Computed values

Cr2Ir9Ni in #123 was studied in r²SCAN (remark: metallic, and in good metals electrons carry most of the heat), where its bulk over shear modulus equals 1.57, its longitudinal sound speed equals 5.49 km/s, its transverse sound speed equals 3.22 km/s, its mean sound speed equals 3.57 km/s, its Debye temperature equals 445 K and its minimum lattice thermal conductivity equals 1.2 W/(m K).
Pd3PtS4 in #84 was studied in r²SCAN, where its electrons per atom (filled shells, Pd 4d) equals 8.9, its band centre from the valence band top (filled shells, Pd 4d) equals -2.63 eV, its electrons per atom (filled shells, Pt 5d) equals 8.6, its band centre from the valence band top (filled shells, Pt 5d) equals -2.84 eV, its electrons per atom (filled shells, S 3p) equals 4.4 and its band centre from the valence band top (filled shells, S 3p) equals -4.07 eV.
Ca3Ga2Pt7 in #166 was studied in r²SCAN, where its reflectance (450 nm) equals 58 %, its reflectance (550 nm) equals 63 %, its reflectance (633 nm) equals 62 % and its reflectance (650 nm) equals 61 %.
O3ScY in #74 was studied in r²SCAN, where its shear modulus equals 76.8 GPa, its Young's modulus equals 200 GPa, its Poisson ratio equals 0.30, its density equals 4.83 g/cm³, its hydrostatic bulk modulus equals 163 GPa and its universal anisotropy index equals 0.42. In the lab, O3ScY (perovskite, Pnma) shows a density of 4.931 g/cm³ (from unit-cell volume).
The 119Sn Mössbauer spectrum of Rh2SnAs in P21/c was studied in r²SCAN, where its isomer shift against CaSnO3 or SnO2 (Sn) equals 1.73 mm/s, its quadrupole splitting (Sn) equals -1.07 mm/s, its field gradient Vzz (Sn) equals 11.9 ×10²¹ V/m² and its field gradient's asymmetry (Sn) equals 0.74.
Within r²SCAN+rVV10, Br5LiPbTl2 in #36 is found to have a nearest neighbours (Li–Br) of 2.46 Å, a nearest neighbours (Pb–Br) of 2.96 Å and a nearest neighbours (Tl–Br) of 3.22 Å.
Cu4PdSb3Sr2 in #115 was studied in r²SCAN, where its volume equals 21 Å³/atom.
Within r²SCAN, Au2InLaSn in #129 is found to have a unscreened plasma energy of free electrons of 4.79 eV, a least unscreened plasma energy over polarisations of 4.53 eV, a lowest plasmon of 11.67 eV, a sunlight absorbed by an opaque piece of 43 %, a daylight through a 10 nm film of 26 % and a width of hyperbolic range of 0.00 eV.
Within r²SCAN, VRhPt in C2/m is found to have a plasma frequency of 4.10 eV, a rms Fermi velocity of 4.03 ×10⁵ m/s, a resistivity times mean free path of 12.6 ×10⁻¹⁶ Ω m², a lowest plasma frequency of 1.63 eV, a highest plasma frequency of 5.82 eV and a resistivity times mean free path along best axis of 6.22 ×10⁻¹⁶ Ω m².
C16H11ClOSe in #2 was studied in r²SCAN+rVV10, where its electron mass (at 2° from a) equals 2.4 m_e and its electron mass (at 3° from the normal to the ac plane) equals 36 m_e.
Within r²SCAN, Ni6PtRh in #123 is found to have a field gradient Vzz (Rh) of -0.65 ×10²¹ V/m² and a field gradient's asymmetry (Rh) of 0.00.
Within r²SCAN, Al4V2Y in #139 is found to have a volume of 17 Å³/atom.